First-principles data

Within r2SCAN+rVV10, bare m-ZrO2(-111) with adsorbed SiH3Cl (coverage 0.75 per nm², intact) (remark: at best metastable, as a reacted form is lower in r2SCAN+rVV10) is found to have a minimum Cl-Zr distance between adsorbate Cl and surface Zr of 2.73 angstrom, a minimum H-Zr distance between adsorbate H and surface Zr of 2.27 angstrom, a minimum Si-O distance between adsorbate Si and surface O of 1.68 angstrom, a largest adsorption-induced change in Si-Cl bond length of 0.218 angstrom and a largest adsorption-induced change in Si-H bond length of 0.170 angstrom.